DFT results

ordered CoGe0.4Si0.6 [P4/mmm], +1% (001) biaxial strain
functional: PBE
density of states within about 0.2 eV of the Fermi level: 0.630 states/eV per atom
spin polarisation near the Fermi level: -33.66 %
largest spin moment on one atom: 0.670 μB
energy relative to the unstrained cell: 1.590 meV/atom
mean in-plane stress, positive in tension: 1.969 GPa

ordered GaP0.5Sb0.5 [P3m1], with the lattice vectors of In2PSb
functional: HSE06
calculated band gap: 0.0 eV